{"compound": "FTl", "system": "(010) film, around 9 angstroms thick, outermost thallium swapped out for potassium", "method": "HSEsol", "calculated band gap [eV]": 4.4}